First-principles data

| formula | symmetry | method | result |
|---|---|---|---|
| In₄Cu₄Se₅S₃ | Imm2, No. 44 | r²SCAN | average distance between Se and its 4 nearest neighbours 2.520 angstrom |
| Hg₆Mg₂SeSTe₆ | Pm, No. 6 | r²SCAN | average distance between Se and its 4 nearest neighbours 2.712 angstrom; average distance between S and its 4 nearest neighbours 2.612 angstrom |